Task: estimate the harmonic transition-state theory on optB88-vdW//rev-vdW-DF2 result for SiH2Cl2* dissociation into SiHCl2* and H* on Si-terminated TaSi2(10-12) with 6.5 preadsorbed I atoms per nm² (simulation cell of 1.53 nm² in the surface plane) (remark: the same calculation in rev-vdW-DF2 missed its lab check on clean surfaces' barriers; the surface itself rearranges; the layer rearranges into a higher form than its reference, and a lower one may exist; an adsorbed state may be short-lived; the barrier may be too high, as the path starts above the reactants' lowest state; the search may have missed a lower arrangement of the layer).
Answer: base-10 logarithm of the per-site reverse rate constant in s⁻¹ at 300 °C and unit coverages -3.5

Q: What does harmonic transition-state theory on r²SCAN+rVV10//rev-vdW-DF2 give for CO* → C* + O* on Si-terminated NbSi2(10-12) with 13.7 Si/nm² preadsorbed (simulation cell of 1.53 nm² in the surface plane) (remark: the same calculation in rev-vdW-DF2 missed its lab check on clean surfaces' barriers; the layer has a lower arrangement that the search missed; the surface itself rearranges)?
A: The base-10 logarithm of the per-site reverse rate constant in s⁻¹ at 300 °C and unit coverages is -7.5 and the log10 of the reactive sticking coefficient at 300 °C is -0.1.

Q: What does harmonic transition-state theory on r²SCAN+rVV10//rev-vdW-DF2 give for SiHCl3* → SiHCl2* + Cl* on the Ni-terminated (100) surface of δ-Ni2Si (b < a < c setting) with 2.9 CH2CHCH2/nm² preadsorbed (simulation cell of 1.05 nm² in the surface plane) (remark: the same calculation in rev-vdW-DF2 missed its lab check on clean surfaces' barriers; the barrier may be too high, as the path starts above the reactants' lowest state; the layer rearranges into a higher form than its reference, and a lower one may exist)?
A: The base-10 logarithm of the per-site reverse rate constant in s⁻¹ at 300 °C and unit coverages is 3.4 and the base-10 logarithm of the reaction probability per incident gas molecule at 300 °C, if not blocked by the layer is -1.2.

Q: What does harmonic transition-state theory on r²SCAN+rVV10//rev-vdW-DF2 give for the reaction NiCp2* → Ni(cyclo[CCHCHCHCH])(Cp)* + H* on Ni/Si-terminated NiSi(010) (axes b < a < c) (remark: the same calculation in rev-vdW-DF2 missed its lab check on barriers; an adsorbate's ring lies on the surface, and has nearly left its metal)?
A: The base-10 logarithm of the per-site reverse rate constant in s⁻¹ at 300 °C and unit coverages is -11.4.

Q: What does harmonic transition-state theory on rev-vdW-DF2 give for SiH2Cl2* dissociation into SiHCl2* and H* on Si-terminated NiSi2(111) with 15.6 preadsorbed Ni atoms per nm² (simulation cell of 1.15 nm² in the surface plane) (remark: this method missed its lab check on clean surfaces' barriers)?
A: The base-10 logarithm of the per-site reverse rate constant in s⁻¹ at 300 °C and unit coverages is 13.1 and the log10 of the reactive sticking coefficient at 300 °C is 0.0.

Task: estimate the harmonic transition-state theory on RPBE//rev-vdW-DF2 result for the reaction Si2H6* → SiH3SiH2* + H* on Si-terminated PtSi(011) (axes b < a < c) precovered with 3.8 CH3 per nm² (simulation cell of 1.58 nm² in the surface plane).
Answer: base-10 logarithm of the per-site reverse rate constant in s⁻¹ at 300 °C and unit coverages -0.1

Task: estimate the harmonic transition-state theory on RPBE//rev-vdW-DF2 result for the surface reaction SiH3Cl* → SiH2Cl* + H* on silicon-terminated CoSi2(111) precovered with 6.3 CH2CHCH2/nm² (simulation cell of 1.12 nm² in the surface plane) (remark: the surface itself rearranges; the layer rearranges into a higher form than its reference, and a lower one may exist; the barrier may be too high, as the path starts above the reactants' lowest state; the search may have missed a lower arrangement of the layer; a lower path may have been missed; DFT didn't follow the whole path).
Answer: base-10 logarithm of the per-site reverse rate constant in s⁻¹ at 300 °C and unit coverages -0.2

Q: What does harmonic transition-state theory on r²SCAN+rVV10//rev-vdW-DF2 give for the surface step Al(C2H5)2I* → Al(C2H5)I* + C2H5* on aluminum/copper-terminated θ-CuAl2(101) (remark: the same calculation in rev-vdW-DF2 missed its lab check on barriers; the barrier may be far too high, as the path may not begin at the reactant's lowest pose; no saddle was found on the path)?
A: The base-10 logarithm of the per-site reverse rate constant in s⁻¹ at 300 °C and unit coverages is 8.2 and the log10 of the reactive sticking coefficient at 300 °C is 0.0.

Q: What does harmonic transition-state theory on RPBE//rev-vdW-DF2 give for the reaction Rh(EtCp)(cod)* + H* → Rh(cod)* + EtCpH* on Rh(211) (EtCpH: 1-ethylcyclopentadiene, cod: 1,5-cyclooctadiene) (remark: the saddle is only one stage's, and another may be higher; a lower path, on which other bonds change too, may exist; the barrier may be far too high, as the path may not begin at the reactant's lowest pose; DFT didn't follow the whole path)?
A: The base-10 logarithm of the per-site reverse rate constant in s⁻¹ at 300 °C and unit coverages is -14.4.

Task: estimate the harmonic transition-state theory on r²SCAN+rVV10//rev-vdW-DF2 result for the surface reaction CoCl2(ads) → CoCl(ads) + Cl(ads) on CoAl(110) (Al/Co termination, Al precoverage 14.3 nm⁻²) (simulation cell of 0.91 nm² in the surface plane) (remark: the same calculation in rev-vdW-DF2 missed its lab check on clean surfaces' barriers; the surface itself rearranges; an adsorbed state may be short-lived; the slab's lower magnetic state isn't used; may be off by tenths of an eV, from the treatment of spin).
Answer: base-10 logarithm of the per-site reverse rate constant in s⁻¹ at 300 °C and unit coverages 9.6

Task: estimate the harmonic transition-state theory on r²SCAN+rVV10//rev-vdW-DF2 result for the elementary step *CH3CH2I → *CH2CH2I + *H on Ru(0001) in the presence of 1.9 adsorbed MeCp per nm² (simulation cell of 1.59 nm² in the surface plane) (remark: the same calculation in rev-vdW-DF2 missed its lab check on clean surfaces' barriers; an adsorbed state may be short-lived; the saddle is mainly another motion than the bond's breaking; further bonds break past the saddle).
Answer: base-10 logarithm of the per-site reverse rate constant in s⁻¹ at 300 °C and unit coverages 12.6

Task: estimate the harmonic transition-state theory on r²SCAN+rVV10//rev-vdW-DF2 result for the reaction SiH3SiH2SiH2* → SiH2SiH2* + SiH3* on Mo/Si-terminated tetragonal MoSi2(110) (remark: the same calculation in rev-vdW-DF2 missed its lab check on barriers).
Answer: base-10 logarithm of the per-site reverse rate constant in s⁻¹ at 300 °C and unit coverages 10.2

Q: What does harmonic transition-state theory on rev-vdW-DF2 give for transfer of the Cp ring from adsorbed Al(CH3CH(CH2)CH3)2(Cp) to the Al-terminated NiAl(100) surface, leaving Al(CH3CH(CH2)CH3)2* (remark: this method missed its lab check on barriers; the barrier may be far too high, as the path may not begin at the reactant's lowest pose; the path may not begin at the reactant's pose)?
A: The base-10 logarithm of the per-site reverse rate constant in s⁻¹ at 300 °C and unit coverages is -4.2 and the log10 of the reactive sticking coefficient at 300 °C is 0.0.

Q: What does harmonic transition-state theory on RPBE//rev-vdW-DF2 give for the surface reaction CH3OH(ads) → CH3(ads) + OH(ads) on CH2CHCH2-covered Mo(321) (2.7 CH2CHCH2 per nm²) (simulation cell of 1.11 nm² in the surface plane) (remark: a structure isn't fully relaxed)?
A: The base-10 logarithm of the per-site reverse rate constant in s⁻¹ at 300 °C and unit coverages is -5.6.

Q: What does harmonic transition-state theory on r²SCAN+rVV10//rev-vdW-DF2 give for the reaction RhCp(CO)2* → Rh(cyclo[CCHCHCHCH])(CO)2* + H* on Si-terminated MnP-type RhSi(011) (axes b < a < c) (remark: the same calculation in rev-vdW-DF2 missed its lab check on barriers; an adsorbate's ring lies on the surface, and has nearly left its metal)?
A: The base-10 logarithm of the per-site reverse rate constant in s⁻¹ at 300 °C and unit coverages is -4.3.

Task: estimate the harmonic transition-state theory on optB88-vdW//rev-vdW-DF2 result for the reaction Si2H6* → SiH3SiH2* + H* on Si-terminated IrSi(011) (axes b < a < c) precovered with 2.5 CH2CHCH2 per nm² (simulation cell of 1.57 nm² in the surface plane) (remark: the same calculation in rev-vdW-DF2 missed its lab check on clean surfaces' barriers; the saddle has no imaginary mode on a rigid slab; the saddle is mainly another motion than the bond's breaking).
Answer: base-10 logarithm of the per-site reverse rate constant in s⁻¹ at 300 °C and unit coverages -3.3 and base-10 logarithm of the reaction probability per incident gas molecule at 300 °C, if not blocked by the layer -1.4

Task: estimate the harmonic transition-state theory on optB88-vdW//rev-vdW-DF2 result for the reaction Al(CH3)3* → Al(CH3)2* + CH3* on Al-terminated γ-TiAl(110) precovered with 17.5 F per nm² (1.37 nm² cell) (remark: the same calculation in rev-vdW-DF2 missed its lab check on clean surfaces' barriers; the surface itself rearranges; the layer rearranges into a lower form than its reference; the layer has a lower arrangement that the search missed; the barrier may be too high, as the path starts above the reactants' lowest state; the search may have missed a lower arrangement of the layer; may include a further rebuilding of the surface).
Answer: base-10 logarithm of the per-site reverse rate constant in s⁻¹ at 300 °C and unit coverages -5.1

Q: What does harmonic transition-state theory on r²SCAN+rVV10//rev-vdW-DF2 give for the cleavage of adsorbed N2H4 into 2 surface-bound NH2 fragments on the (211) surface of iridium already carrying 1.6 acetylacetonate groups per square nanometer (1.82 nm² cell, acac: acetylacetonate) (remark: the same calculation in rev-vdW-DF2 missed its lab check on clean surfaces' barriers; the layer has a lower arrangement that the search missed; the layer rearranges into a higher form than its reference, and a lower one may exist; the search may have missed a lower arrangement of the layer)?
A: The base-10 logarithm of the per-site reverse rate constant in s⁻¹ at 300 °C and unit coverages is -10.9.

Task: estimate the harmonic transition-state theory on r²SCAN+rVV10//rev-vdW-DF2 result for the reaction SiCl3N(C(CH3)(NCH3))(CH3)* → Me-amd* + SiCl3* on Sc/Si-terminated ScSi(010) (axes c < a < b) (Me-amd: N,N'-dimethylacetamidinate) (remark: the same calculation in rev-vdW-DF2 missed its lab check on barriers; only an estimate, as no saddle converged; a reactant or product has no intact minimum).
Answer: base-10 logarithm of the per-site reverse rate constant in s⁻¹ at 300 °C and unit coverages -10.5

Q: What does harmonic transition-state theory on RPBE//rev-vdW-DF2 give for the reaction Al(EtCp)(CH3)* → Al(EtCp)* + CH3* on Al-terminated Ni2Al3(10-11) (remark: the barrier may be too low, as DFT didn't follow the whole path)?
A: The base-10 logarithm of the per-site reverse rate constant in s⁻¹ at 300 °C and unit coverages is 3.2.

Q: What does harmonic transition-state theory on optB88-vdW//rev-vdW-DF2 give for the reaction MoI4* → MoI3* + I* on Mo/N-terminated β-Mo2N(001) (remark: the same calculation in rev-vdW-DF2 missed its lab check on barriers; the program warned about an electronic state; it probably has a faster way to split; no saddle, as the path falls straight to the products; a reactant or product has no intact minimum; further bonds break past the saddle)?
A: The base-10 logarithm of the per-site reverse rate constant in s⁻¹ at 300 °C and unit coverages is 10.9.

Task: estimate the harmonic transition-state theory on r²SCAN+rVV10//rev-vdW-DF2 result for the reaction ScCp2* + AlH(CH3)2Cl* → Sc(CH3)Cp2* + AlH(CH3)Cl* on Al/Sc-terminated Al3Sc(111) (remark: the same calculation in rev-vdW-DF2 missed its lab check on barriers; an adsorbate's ring lies on the surface, and has nearly left its metal; only an estimate, as no saddle converged).
Answer: base-10 logarithm of the per-site reverse rate constant in s⁻¹ at 300 °C and unit coverages 5.1

Task: estimate the harmonic transition-state theory on optB88-vdW//rev-vdW-DF2 result for the reaction Al(CH3)3* → Al(CH3)2* + CH3* on Al-terminated Al3Ta(110) precovered with 17.9 Ta per nm² (1.4 nm² cell) (remark: the same calculation in rev-vdW-DF2 missed its lab check on clean surfaces' barriers; no saddle, as the path falls straight to the products).
Answer: base-10 logarithm of the per-site reverse rate constant in s⁻¹ at 300 °C and unit coverages 4.1 and log10 of the reactive sticking coefficient at 300 °C 0.0

Q: What does harmonic transition-state theory on RPBE//rev-vdW-DF2 give for the reaction Hf(MeCp)2* + H* → Hf(MeCp)* + MeCpH* on Si-terminated HfSi(210) (axes b < c < a) (MeCpH: 1-methylcyclopentadiene) (remark: only an estimate, as no saddle converged)?
A: The base-10 logarithm of the per-site reverse rate constant in s⁻¹ at 300 °C and unit coverages is 11.4.